First-principles data

At the r2SCAN with half a core hole level, an O atom (neighbours Ga at 1.95 Å (which has 4 O), Ga at 1.99 Å (5 O), Zn at 2.01 Å (4 O), In at 2.23 Å (5 O)) in InGaZnO₄ (amorphous, quench rate = 270 K/ps) (quenched, defect-free, sample ID 4, 1 eV broadening applied, energy calibrant: measured ZnO peak) (remark: such values missed their lab check; a learned potential made the glass) shows an onset of the O K-edge absorption (where the cross-section reaches 0.25 Mb) of 532.22 eV, a centroid of the O K-edge absorption (over 528 to 548 eV) of 539.18 eV, a peak energy of the O K-edge absorption (1st of 4 peaks) of 533.8 eV, a peak energy of the O K-edge absorption (2nd of 4 peaks) of 535.1 eV, a peak energy of the O K-edge absorption (3rd of 4 peaks) of 538.8 eV and a peak energy of the O K-edge absorption (4th of 4 peaks) of 545.1 eV.